When ordered ZnTe₀.₇₅Se₀.₂₅ [#215] is calculated with HSE06+D3, the mean atomic volume is 26.1 Å^3/atom.